First-principles data

r2SCAN+rVV10 with HSE06 band edges predicts that orthorhombic InS(010) with a rhombohedral Bi2Te3(0001) overlayer has a valence band step from InS to Bi2Te3 of 0.880 eV and a conduction band step from InS to Bi2Te3 of -0.746 eV. r2SCAN+rVV10 with HSE06 band edges predicts that Pm-3m Na3OCl(110) on P42/mnm SnO2(110), fit 2 has a valence band step from SnO2 to Na3OCl of 2.65 eV and a conduction band step from SnO2 to Na3OCl of 3.46 eV. r2SCAN+rVV10 with HSE06 band edges gives R-3m RbHoS2(10-14) on Pm-3m BaSnO3(110) (remark: 4f levels left out) a valence band step from BaSnO3 to RbHoS2 of 2.29 eV and a conduction band step from BaSnO3 to RbHoS2 of 2.86 eV. r2SCAN+rVV10 with HSE06 band edges gives tetragonal Sr2ZnN2(001) with a cubic ScPtSb(100) overlayer, fit 2 a valence band step from Sr2ZnN2 to ScPtSb of 0.603 eV and a conduction band step from Sr2ZnN2 to ScPtSb of -0.241 eV. r2SCAN+rVV10 with HSE06 band edges predicts that tetragonal SnO2(110) with a monoclinic TiS3(001) overlayer, fit 2 has a valence band step from SnO2 to TiS3 of 2.99 eV and a conduction band step from SnO2 to TiS3 of 1.23 eV. r2SCAN+rVV10 with HSE06 band edges predicts that cubic ScN(100) with a cubic AlAs(110) overlayer has a valence band step from ScN to AlAs of 0.296 eV and a conduction band step from ScN to AlAs of 1.35 eV. r2SCAN+rVV10 with HSE06 band edges gives hexagonal ZnO(11-20) with a trigonal Ba5Nb4O15(0001) overlayer a valence band step from ZnO to Ba5Nb4O15 of -0.639 eV and a conduction band step from ZnO to Ba5Nb4O15 of 0.940 eV. r2SCAN+rVV10 with HSE06 band edges predicts that tetragonal SrS2(112) with a cubic Y3Al5O12(110) overlayer has a valence band step from SrS2 to Y3Al5O12 of -3.39 eV and a conduction band step from SrS2 to Y3Al5O12 of 0.481 eV. r2SCAN+rVV10 with HSE06 band edges predicts that orthorhombic CaZrO3(010) with a tetragonal BiOCl(001) overlayer has a valence band step from CaZrO3 to BiOCl of -1.66 eV and a conduction band step from CaZrO3 to BiOCl of -3.93 eV. r2SCAN+rVV10 with HSE06 band edges gives orthorhombic Na2PtO2(010) with a cubic ScN(100) overlayer a valence band step from Na2PtO2 to ScN of 0.867 eV and a conduction band step from Na2PtO2 to ScN of -1.40 eV. r2SCAN+rVV10 with HSE06 band edges predicts that tetragonal SnO2(101) with a rhombohedral CuRhO2(01-12) overlayer, fit 2 has a valence band step from SnO2 to CuRhO2 of 1.52 eV and a conduction band step from SnO2 to CuRhO2 of 0.958 eV. r2SCAN+rVV10 with HSE06 band edges predicts that P63/mmc GaS(0001) on P4/nmm Ba2OTe(001) has a valence band step from Ba2OTe to GaS of -1.47 eV and a conduction band step from Ba2OTe to GaS of -1.61 eV.